Computed values

Within transition-state theory on HSE06-D3(BJ)//r2SCAN+rVV10 with a ωB97M-V cluster correction, the etch step (*O)SiF2(CH3) + HF(g) → *OH + SiF3(CH3)(g) (HF breaking the last Si-O back bond) on α-cristobalite SiO2(101) with 4.9 single silanols per nm² (1.63 nm² cell) (remark: r2SCAN+rVV10 missed its lab check on barriers) is found to have a log10 of the rate of crossing the barrier in s⁻¹ (from the gas at 1 Torr, per free site, 25 °C) of -9.9, a log10 of the rate of crossing the barrier in s⁻¹ (from the gas at 1 Torr, per free site, 250 °C) of -4.8, a log10 of the rate of crossing the barrier in s⁻¹ (from the gas at 1 Torr, per free site, 600 °C) of -2.0, a log10 of the rate constant of crossing the barrier in s⁻¹ (from the adsorbed state, 25 °C) of -8.6, a log10 of the rate constant of crossing the barrier in s⁻¹ (from the adsorbed state, 250 °C) of 0.2 and a log10 of the rate constant of crossing the barrier in s⁻¹ (from the adsorbed state, 600 °C) of 4.8.